According to DD-RSH-CAM, the neutral Na vacancy (site 1 of 2) in monoclinic Na2MnGeO4 (Pc) (32 atoms per supercell) (remark: doubtful) has a theoretical widest gap near the Fermi level of 2.700 eV. At the PBEsol level, NbSeBr3 (P2/c) shows a theoretical widest gap near the Fermi level of 0.624 eV and a theoretical gap between filled and empty levels of 0.624 eV. At the N12-SX level, kesterite-type CZTS shows a theoretical widest gap near the Fermi level of 1.354 eV and a theoretical gap between filled and empty levels of 1.354 eV. According to HSE06+D3(BJ), a neutral Nb-on-Te antisite in NbTeBr3 (P2/c) (40-atom cell) (remark: doubtful) has a theoretical widest gap near the Fermi level of 0.944 eV and a theoretical gap between filled and empty levels of 0.944 eV.